DFT results

LaPrSn6 (Fm-3m); r2SCAN; G-modulus: 27 GPa; elastic modulus (E): 71 GPa
RaSrWO5 (Pnma); r2SCAN; volume per atom: 14.9 Å^3/atom
calcite-type InBO₃(10-14) slab (R-3c, #167), against: InP; r2SCAN+rVV10; VBM depth below vacuum (semi-local functional): 7.66 eV; electron affinity (semilocal DFT): 4.04 eV
Ac3 B1 C2 N1 (Cmcm, #63); r2SCAN; heat of formation: -0.57 eV per atom
MnVO4 (I41md); r2SCAN+U; compression modulus: 242 GPa
HoTe3 (P21); r2SCAN+D4; mass density: 6.61 g/cm3; energy relative to competing phases: 122 meV atom⁻¹; DOS at EF: 0.41 per eV per atom
Zr32BC24N7 (P4/mmm); PBEsol; compression modulus: 242 GPa
Lu12 N1 O41 P1 Zr11(100) slab (Cm, #8); r2SCAN (remark: perhaps lowered by a distortion); E_surf: 1.45 J/m^2
L12 Ni₃Si; r2SCAN with the RPA's correction; average E_f of a set of vacancies after RPA correction: 1.50 eV
Au4 Pt7 Ti3(010) slab (Cmmm, #65), slab: large; RPBE; H adsorption energy (RPBE): 0.10 eV; ΔE_ads(CO) at the RPBE level: -0.36 eV; difference in adsorption energy (H minus CO) calculated with the RPBE functional: 0.46 eV
Ge1 Sc2 Se1(10-14) slab (R-3m, #166); r2SCAN; E_surf: 0.73 J/m^2
Cu4 Ge1 Ni1(01-14) slab (P-3m1, #164), without spin polarization; r2SCAN; WF: 4.83 eV
Cd1 In2 P4 Sn1 (I-42m, #121); DD-r2SCANH with spin-orbit coupling; lowest direct band-to-band transition energy minus band gap in DD-r2SCANH: 0.00 eV
Cs1 Ga1 Te2 (I4/mcm, #140); r2SCAN; mass density: 5.01 g/cm3; energy relative to competing phases: 45 meV atom⁻¹; cohesive energy: 2.88 eV per atom
Rh4 Sb1 Sc3 Te3 Ti1 (P-43m, #215); r2SCAN+rVV10; magnetic moment per atom: 0.00 μB per atom
Ag3 Cr1 F6(01-12) slab (R-3c, #167); r2SCAN; Ead (intact H₂, r2SCAN): -0.24 eV
F2 H6 Li3 O6 Sb1(10-11) slab (R-3m, #166); r2SCAN+rVV10; E_surf: 0.60 J/m^2
Ga1 Te3 Y4(121) slab (P2/c, #13); r2SCAN; Ead (intact NH₃, r2SCAN): -1.09 eV
O7 Ti5 (C2/m, #12); r2SCAN+U; site magnetic moment (max.): 0.83 μB; magnetization: 0.00 T; Fermi-level spin polarization magnitude: 0.00 %
Mg2 Nb4 O18 Pb3 (P2₁, #4); r2SCAN; mass density: 6.64 g/cm3; energy relative to competing phases: 38 meV atom⁻¹; cohesive energy: 5.54 eV per atom
Au2 Re2 Ta3 (I4/mmm, #139); r2SCAN; computed energy gap: 0.00 eV
N10 V2 W7 (Pmm2, #25); r2SCAN (remark: the magnetic order is undecided); site magnetic moment (max.): 0.85 μB; magnetization: 0.08 T; Fermi-level spin polarization magnitude: 18 %
Sc3Ti3N5 (Pmmm), dilute Cu solute; r2SCAN; ΔH_sol(Cu): 2.65 eV; heat of solution of copper at its solubility limit: 2.72 eV; Cu impurity relaxation volume Ω_rel: 13.4 Å³; solution enthalpy difference (at saturation minus from the element): 0.07 eV
Hf1 O4 Ti1(11-1) slab (P2/c, #13); r2SCAN; E_surf: 1.05 J/m^2